DFT results

| Compound | Case | Theory | Remark | Ge 2p binding-energy shift from the defect-free crystal in the initial-state approximation (average of 3 atoms 2.3 Å from the defect center) [eV] | Defect-induced change in the 2p binding energy of one germanium atom 2.4 Å from the center of the defect (initial-state model, relative to the perfect crystal) [eV] | Initial-state Ge 2p core-level binding energy shift relative to the pristine crystal, averaged over 3 atoms at 3.9 Å from the defect center (lower value of 2 inequivalent site types at that distance) [eV] | Ge 2p BE(defective) − BE(pristine), initial state only, 6-atom mean for the higher-valued of 2 kinds of site at 3.9 Å from the defect centre [eV] | Ge 2p binding-energy shift from the defect-free crystal in the initial-state approximation (average of 3 atoms 4.2 Å from the defect center) [eV] |
|---|---|---|---|---|---|---|---|---|
| diamond-cubic germanium | substitutional iridium, at the experimental lattice parameters, charge state -1 | DFT-r2SCAN | such values missed their lab check; the ground state's spin is unsure; one k-point can split like atoms by about 0.3 eV | -0.47 | -0.97 | -0.31 | -0.18 | -0.39 |